Within PBEsol, Zn₂Cd₂MgSr (P3̄m1) is found to have an intrinsic resistivity at 300 K of 15.5 μΩ·cm.
YZrPt4Al2 (P-6m2) was studied in r²SCAN, where its intrinsic resistivity at 300 K equals 22.5 μΩ·cm.
Au₂PtMg₃ (P4/mmm) was studied in r²SCAN, where its intrinsic resistivity at 300 K equals 6.8 μΩ·cm.
Within r²SCAN, Al₂AgRu₃Ti₂ (P4/mmm) is found to have an intrinsic resistivity at 300 K of 16.4 μΩ·cm.
Within PBEsol, LaNi3Cu2 (P6/mmm) is found to have an intrinsic resistivity at 300 K of 17.2 μΩ·cm.
GaPdZr₂ (P4/mmm) was studied in PBEsol, where its intrinsic resistivity at 300 K equals 24.6 μΩ·cm.
Ti₄SiC₂As (P6̄m2) was studied in r²SCAN, where its intrinsic resistivity at 300 K equals 27.8 μΩ·cm.
Within PBEsol, GaNiV (I4mm) is found to have an intrinsic resistivity at 300 K of 21.6 μΩ·cm.
Within r²SCAN, Ta₅V₃ (P4/mmm) is found to have an intrinsic resistivity at 300 K of 27.8 μΩ·cm.
Within PBEsol, YMg₂Si₂ (I4/mmm) is found to have an intrinsic resistivity at 300 K of 17.5 μΩ·cm.
VW₂Si₆ (Fmmm) was studied in r²SCAN, where its intrinsic resistivity at 300 K equals 19.2 μΩ·cm.
W₃V₅ (Cmmm) was studied in r²SCAN, where its intrinsic resistivity at 300 K equals 15.7 μΩ·cm.
ordered SrAgSi₀.₅Ge₀.₅ (P4mm) was studied in PBEsol, where its intrinsic resistivity at 300 K equals 37.4 μΩ·cm.
Within PBEsol, Al₂Ga₃La (P3̄m1) is found to have an intrinsic resistivity at 300 K of 17.1 μΩ·cm.
TiNbSnC (P63mc) (on the lattice of TiNbGaC) was studied in r²SCAN, where its intrinsic resistivity at 300 K equals 17.1 μΩ·cm.
Zr₃HfO (Pm3̄m) was studied in PBEsol, where its intrinsic resistivity at 300 K equals 20.2 μΩ·cm.
Within PBEsol, Rh5CuAl4 (P4/mmm) is found to have an intrinsic resistivity at 300 K of 8.7 μΩ·cm.
Within PBEsol, SnLa₄P (P4/mmm) is found to have an intrinsic resistivity at 300 K of 58.6 μΩ·cm.
YRhNi (Imma) was studied in PBEsol, where its intrinsic resistivity at 300 K equals 27.3 μΩ·cm.
AlRu₇ (Fm3̄m) was studied in PBEsol, where its intrinsic resistivity at 300 K equals 16.7 μΩ·cm.
L12 Rh₃V was studied in r²SCAN, where its intrinsic resistivity at 300 K equals 10.4 μΩ·cm.
Sc₂GeTe (R3̄m) was studied in r²SCAN (remark: doubtful), where its intrinsic resistivity at 300 K equals 25.7 μΩ·cm.
Within r²SCAN, Hf2ZrRh (P4/mmm) is found to have an intrinsic resistivity at 300 K of 47.9 μΩ·cm.
Ru2Pt (R32) was studied in r²SCAN, where its intrinsic resistivity at 300 K equals 23.9 μΩ·cm.